Computed values

## Ag2CrO2 (P-3m1)
r²SCAN results
average volume per atom: 13 Å3/atom